Computed values

[DFT-PBEsol] YCrO3 [Pnma], (100) surface, 8.3 Å film (remark: not the ground state): net magnetization = 0.60 μ_B/atom
[SevenNet-l3i5 (machine-learned potential)] CrS4V [P-6m2, No. 187], Va_S^{0} (next to 3 V), 24-atom host supercell, chemical potentials taken from the elemental phases (remark: doubtful: it includes the strain energy of another functional's geometry): defect formation energy = 1.28 eV
[DFT-PBEsol] In2Ga3N5 [R3m], neutral N vacancy (site 1 of 5), 30-atom cell, from the pure elements: defect formation energy = 1.18 eV
[SCAN] HfTi2N3 [C2/c] (remark: doubtful: it includes the strain energy of another functional's geometry): formation energy per atom = -1.96 eV atom⁻¹
[DFT (LDA)] IrAl3 [P63/mmc]: volume per atom = 15.0 Å³/atom
[DFT (LDA)] CaFe2PAs [I4mm], (100) surface, 5.7 Å film (remark: doubtful): surface formation energy = 2.05 J/m²
[SevenNet-0 (machine-learned potential)] InN5Sc4 [C2/m, No. 12], C_N (next to 2 In and 4 Sc), 1 of 15 replaced: substitution energy = 2.75 eV
[DFT-PBE] AgAuO12Ti4Y2 [Pm, No. 6] (remark: doubtful: it includes the strain energy of another functional's geometry): formation energy per atom = -2.60 eV atom⁻¹
[DFT-PBEsol] AuPdSn8 [C222, No. 21]: volume per atom = 24.1 Å³/atom
[DFT-PBE] AsIn3PSb [Imm2, No. 44], (100) slab, 4.4 Å thick layer: average nearest-neighbor distance ⟨dNN⟩ = 2.610 Å, distance between the top and bottom atomic planes of the slab = 4.269 Å, shortest interatomic distance d_min = 2.508 Å
[DFT (r2SCAN)] AlGaN2 [Pmn21, No. 31]: formation energy per atom = -1.14 eV atom⁻¹
[PET-MAD-S 1.6 (machine-learned potential)] Hf4N3 [I4/mmm, No. 139]: formation energy per atom = -1.69 eV atom⁻¹